First-principles data

With revTPSS, we obtain for Ti<sub>3</sub>Cu<sub>2</sub>Al<sub>3</sub> (P3m1) a magnetization M of 0.2 μB per atom.